Computed values

Compound & Symmetry & Case & Method & Remark & Result \\
\hline
SnGeSi2O8 & P2/m & neutral Ge vacancy, 48-atom cell & r2SCAN meta-GGA & - & mean outward relaxation of the nearest neighbours around the defect 0.091 Å; maximum host-atom displacement 0.153 Å \\
strontium scandium silver telluride SrScAgTe3 & No. 11 & (010) face, slab thickness = 8.5 Å & AM05 & doubtful: it includes the strain energy of another functional's geometry & surface energy σ 0.51 J/m^2 \\
K2NaUCl6 & Fm-3m & - & OFR2 & - & largest atomic spin magnetic moment 2.855 μ_B \\
hafnium tungsten oxide HfWO4 & No. 109 & (100) face, slab thickness = 10.2 Å & HSE06 hybrid DFT & - & calculated band-gap energy 0.00 eV \\
Hf4ON4 & No. 87 & - & MACE-MPA-0 (machine-learned potential) & - & Debye temperature derived from elastic moduli 438.4 K \\
calcium platinum aluminum germanide CaPt2AlGe & No. 129 & - & MACE-MPA-0 (machine-learned potential) & - & volume 18.9 Å³/atom \\
iron silicide Fe5Si & No. 10 & - & DFT (PBEsol) & - & volume 10.6 Å³/atom \\
Nb2VAu2 intermetallic & No. 139 & (001) face, slab thickness = 22.8 Å & mBEEF & - & workfunction 4.94 eV \\